gold zinc indium selenide AuZnInSe3 (Cc), P1 order with 71% unlike pairs | PBEsol+D3(BJ) (remark: doubtful: it includes the strain energy of another functional's geometry) | total energy with respect to the Cm-ordered phase -1.672 meV/atom
Al2GeS (I-42d), at 4 GPa | optB88-vdW | directional harmonic mean hole mass ⟨1/mh*⟩⁻¹ 0.548 mₑ